Computed values

CuSe (copper selenide) in Fm-3m, No. 225
functional: revPBE
remark: doubtful: it includes the strain energy of another functional's geometry
energy relative to the P63/mmc structure: 92.48 meV/atom

VN (vanadium nitride) in P63mc, No. 186
functional: RPBE
remark: doubtful: it includes the strain energy of another functional's geometry
energy relative to the P63/mmc structure: 243.9 meV/atom

cubic diamond (C)
functional: GFN1-xTB (tight binding)
energy relative to the P63/mmc structure: -212.6 meV/atom

periclase (MgO)
functional: SevenNet-l3i5 (machine-learned potential)
energy relative to the P63/mmc structure: -39.95 meV/atom

B1 HfN
functional: PET-OMat-S (machine-learned potential)
energy relative to the P63/mmc structure: -30.87 meV/atom

FeS in Pnma
functional: PW91
remark: doubtful: it includes the strain energy of another functional's geometry
energy relative to the P63/mmc structure: -31.40 meV/atom

intermetallic Ti3Ga in Fm-3m, No. 225
functional: DFT (PBE)
remark: doubtful: it includes the strain energy of another functional's geometry
energy relative to the P63/mmc structure: 127.8 meV/atom

AlN (aluminum nitride) in Fm-3m, No. 225
functional: PET-MAD-S 1.6 (machine-learned potential)
energy relative to the P63/mmc structure: 55.77 meV/atom